Calculated properties

According to HSE06 ΔSCF on r2SCAN+rVV10 geometries, a surface Zn atom (bonded to 3 O, and to S of the adsorbate; 1.4 Å below the adsorbate-free surface's top heavy atom) beside reacted EtSH (split into C2H5S (on Zn) and H2O (with OH from the slab, with no bond to the surface)) on hydroxylated wurtzite ZnO(10-10) with 3.0 terminal OH, 3.0 bridging OH and 3.0 H2O per nm² (surface coverage 0.75 nm⁻²) (remark: its lab check passed, but had no case like this; its calibration, in a metal, may not carry over; other products may be lower) has a Zn 2p3/2 core ionization energy (relative to the vacuum level of the surface with no adsorbate, calibrated using one experimental peak) of 1025.87 eV.